First-principles data

Formula  Functional  Remark  Result
a single Al adatom on monolayer MoS2 under 1.5% of biaxial tension  transition-state theory on HSE06//r²SCAN+rVV10 with r²SCAN+rVV10's prefactor  the same calculation in r2SCAN+rVV10 missed its lab check on barriers; the program warned about an electronic state; may depend on the cell and k-mesh  hopping rate per path in the easiest direction at 25 °C 2.7e+08 s⁻¹; hopping rate per path in the easiest direction at 100 °C 1.9e+09 s⁻¹; hopping rate per path in the easiest direction at 250 °C 1.8e+10 s⁻¹; hopping rate per path in the easiest direction at 400 °C 6e+10 s⁻¹
isolated W adatom on one Pd layer pseudomorphic with Ru(0001)  transition-state theory on PBEsol with r²SCAN+rVV10's prefactor  not checked against measurements; functionals disagree on its spin; the added element's arrangement is assumed  hopping rate per path in the easiest direction at 25 °C 1.2e+08 s⁻¹; hopping rate per path in the easiest direction at 100 °C 8.2e+08 s⁻¹; hopping rate per path in the easiest direction at 250 °C 7.6e+09 s⁻¹; hopping rate per path in the easiest direction at 400 °C 2.6e+10 s⁻¹
a single Pt adatom on two layers of pseudomorphic Ru on Pt(111)  transition-state theory on r²SCAN+rVV10  not checked against measurements; the added element's arrangement is assumed; the prefactor is assumed, and may be tenfold off  hopping rate per path in the easiest direction at 25 °C 38000 s⁻¹; hopping rate per path in the easiest direction at 100 °C 2.1e+06 s⁻¹; hopping rate per path in the easiest direction at 250 °C 2.3e+08 s⁻¹; hopping rate per path in the easiest direction at 400 °C 3.2e+09 s⁻¹
single Ag atom adsorbed on the bare Ta-terminated θ-TaN(0001) surface  transition-state theory on r²SCAN+rVV10 with rev-vdW-DF2's prefactor  this method missed its lab check on barriers; the slab's magnetism may be an artefact  hopping rate per path in the easiest direction at 25 °C 3.8e+09 s⁻¹; hopping rate per path in the easiest direction at 100 °C 1.3e+10 s⁻¹; hopping rate per path in the easiest direction at 250 °C 4.9e+10 s⁻¹
isolated Mo adatom on one Pd layer pseudomorphic with Cu(100)  transition-state theory on PBEsol with r²SCAN+rVV10's prefactor  not checked against measurements; the adatom is metastable, as it's lower once it enters or rearranges the surface; the adatom is partly embedded, or the surface buckles under it; probably depends on the cell's size; functionals disagree on its spin; the added element's arrangement is assumed  hopping rate per path in the easiest direction at 25 °C 15000 s⁻¹; hopping rate per path in the easiest direction at 100 °C 740000 s⁻¹; hopping rate per path in the easiest direction at 250 °C 6.3e+07 s⁻¹; hopping rate per path in the easiest direction at 400 °C 7.4e+08 s⁻¹
isolated Mo adatom on Mo(100)  transition-state theory on r²SCAN+rVV10 with PBEsol's prefactor  this method missed its lab check on barriers; the search for paths was incomplete; a lower route may have been missed; a saddle lies slightly off the traced path; probably depends on the cell's size; the slab's magnetism may be an artefact  hopping rate per path in the easiest direction at 25 °C 1.4e-20 s⁻¹; hopping rate per path in the easiest direction at 100 °C 4.6e-14 s⁻¹; hopping rate per path in the easiest direction at 250 °C 1.2e-06 s⁻¹; hopping rate per path in the easiest direction at 400 °C 0.015 s⁻¹
isolated Mo adatom on one Ag layer pseudomorphic with W(110)  transition-state theory on PBEsol with r²SCAN+rVV10's prefactor  not checked against measurements; the clean slab's structure differs between functionals; the added element's arrangement is assumed  hopping rate per path in the easiest direction at 25 °C 5.2e+07 s⁻¹; hopping rate per path in the easiest direction at 100 °C 4.1e+08 s⁻¹; hopping rate per path in the easiest direction at 250 °C 4.4e+09 s⁻¹; hopping rate per path in the easiest direction at 400 °C 1.6e+10 s⁻¹
single Ru atom adsorbed on a pseudomorphic Pt bilayer on Ir(111)  transition-state theory on r²SCAN+rVV10  not checked against measurements; the added element's arrangement is assumed; only a scale, as the barrier is under 3 kT  hopping rate per path in the easiest direction at 400 °C 1.3e+11 s⁻¹
single copper adatom on Co(0001) whose surface layer is a quarter Ni  transition-state theory on r²SCAN+rVV10 with RPBE's prefactor  not checked against measurements; the added element's arrangement is assumed; only a scale, as the barrier is under 3 kT  hopping rate per path in the easiest direction at 25 °C 7.8e+10 s⁻¹; hopping rate per path in the easiest direction at 100 °C 1.4e+11 s⁻¹; hopping rate per path in the easiest direction at 250 °C 2.8e+11 s⁻¹; hopping rate per path in the easiest direction at 400 °C 4.1e+11 s⁻¹
individual Ti adatom on top of the second pseudomorphic Ti layer on Ta(110)  transition-state theory on r²SCAN+rVV10 with PBEsol's prefactor  not checked against measurements; the added element's arrangement is assumed  hopping rate per path in the easiest direction at 25 °C 1.2e+08 s⁻¹; hopping rate per path in the easiest direction at 100 °C 7.8e+08 s⁻¹; hopping rate per path in the easiest direction at 250 °C 6.3e+09 s⁻¹; hopping rate per path in the easiest direction at 400 °C 2e+10 s⁻¹
a single Cu adatom on two layers of pseudomorphic Ru on Rh(111)  transition-state theory on r²SCAN+rVV10 with PBEsol's prefactor  not checked against measurements; the slab's magnetism may be an artefact; the added element's arrangement is assumed  hopping rate per path in the easiest direction at 25 °C 2.3e+10 s⁻¹; hopping rate per path in the easiest direction at 100 °C 5.6e+10 s⁻¹
adsorbed Co monomer on ML 1T-HfS$_2$  transition-state theory on PBEsol with r²SCAN+rVV10's prefactor  the same calculation in r2SCAN+rVV10 missed its lab check on barriers  hopping rate per path in the easiest direction at 25 °C 1.5e-08 s⁻¹; hopping rate per path in the easiest direction at 100 °C 0.00020 s⁻¹; hopping rate per path in the easiest direction at 250 °C 10 s⁻¹; hopping rate per path in the easiest direction at 400 °C 4100 s⁻¹
lone Cr adatom on Ti-terminated TiN(111) with nothing else adsorbed  transition-state theory on rev-vdW-DF2  the same calculation in r2SCAN+rVV10 missed its lab check on barriers; the program warned about an electronic state  hopping rate per path in the easiest direction at 25 °C 2e+10 s⁻¹; hopping rate per path in the easiest direction at 100 °C 5.1e+10 s⁻¹
single Si adatom on bare CoSi2(111), ending in a Si-Co-Si trilayer  transition-state theory on RPBE with r²SCAN+rVV10's prefactor  the same calculation in r2SCAN+rVV10 missed its lab check on barriers  hopping rate per path in the easiest direction at 25 °C 34 s⁻¹; hopping rate per path in the easiest direction at 100 °C 6500 s⁻¹; hopping rate per path in the easiest direction at 250 °C 2.6e+06 s⁻¹; hopping rate per path in the easiest direction at 400 °C 7.3e+07 s⁻¹
one adsorbed Ru atom on the bare (100) surface of TiC  transition-state theory on RPBE with r²SCAN+rVV10's prefactor  the same calculation in r2SCAN+rVV10 missed its lab check on barriers  hopping rate per path in the easiest direction at 25 °C 83000 s⁻¹; hopping rate per path in the easiest direction at 100 °C 3.1e+06 s⁻¹; hopping rate per path in the easiest direction at 250 °C 2e+08 s⁻¹; hopping rate per path in the easiest direction at 400 °C 2e+09 s⁻¹
lone copper adatom on otherwise adsorbate-free β-Mo$_2$N(001)  transition-state theory on r²SCAN+rVV10 with rev-vdW-DF2's prefactor  this method missed its lab check on barriers; the slab's magnetism may be an artefact  hopping rate per path in the easiest direction at 25 °C 4.2e-05 s⁻¹; hopping rate per path in the easiest direction at 100 °C 0.13 s⁻¹; hopping rate per path in the easiest direction at 250 °C 1300 s⁻¹; hopping rate per path in the easiest direction at 400 °C 210000 s⁻¹
platinum adatom on nickel (110)  transition-state theory on r²SCAN+rVV10 with RPBE's prefactor  this method missed its lab check on barriers  hopping rate per path in the easiest direction at 25 °C 44 s⁻¹; hopping rate per path in the easiest direction at 100 °C 5800 s⁻¹; hopping rate per path in the easiest direction at 250 °C 1.5e+06 s⁻¹; hopping rate per path in the easiest direction at 400 °C 3.2e+07 s⁻¹